Within PBE, diopside (calcium magnesium metasilicate) (-0.75% uniaxial strain along [010]) is found to have a longest Ca bond length in the first coordination shell of 2.811 Å and a mean lateral strain ε_lat of 0.171 %.
Within PBEsol, BaCaAu2Si2 (Pmm2) (-1.5% uniaxial strain along [001]) is found to have a longest Ca bond length in the first coordination shell of 3.381 Å and a mean lateral strain ε_lat of 0.583 %.
Ca3Mn2O7 (Cmcm) was studied in PBE, where its longest Ca bond length in the first coordination shell equals 2.697 Å.